DFT results

Crystal  Symmetry  Functional  Remark  Result
Ag<sub>5</sub>In  P-6m2, no. 187  DFT (r2SCAN)  -  density of states within about 0.2 eV of the Fermi level 0.267 states/eV per atom; Drude plasma energy (mean over directions) 7.799 eV; Drude plasma energy (in the basal plane) 7.764 eV; Drude plasma energy (along c) 7.867 eV; resistivity times mean free path, ρλ (mean over directions) 10.87 10⁻¹⁶ Ω m²; resistivity times mean free path, ρλ (in the basal plane) 10.44 10⁻¹⁶ Ω m²
LiKAl<sub>2</sub>S<sub>4</sub>  I-4, no. 82  PET-MAD-S 1.6 (machine-learned potential)  -  lowest optical phonon at the zone centre (negative if imaginary) 98.97 cm⁻¹
CaSn<sub>2</sub>Ge<sub>2</sub>  C2/m, no. 12  PET-MAD-S 1.6 (machine-learned potential)  doubtful: it relaxed to a cell whose proportions differ from the given one's by over 8%  volume 26.4 Å³/atom
HfNbW2C4  Cmmm  r2SCAN+SOC  -  formation energy -0.34 eV/atom
LaMoN<sub>2</sub>  P4/mmm, no. 123  TM  -  computed band gap 0.00 eV
YAuZnIn  F-43m, no. 216  DFT (LDA)  -  density of states within about 0.2 eV of the Fermi level 0.315 states/eV per atom; mean Fermi velocity 9.300 10⁵ m/s
TaTiSi<sub>4</sub>  Amm2, no. 38  PBEsol+DMFT  -  largest lasting moment of a d shell in the paramagnet 0.086 μB; largest instantaneous moment of a d shell 1.637 μB; mass enhancement of the quasiparticles 1.049
BaZn<sub>2</sub>SiGe  Imm2, no. 44  hybrid DFT (HSE06)  doubtful: it includes the strain energy of another functional's geometry  formation energy -0.26 eV/atom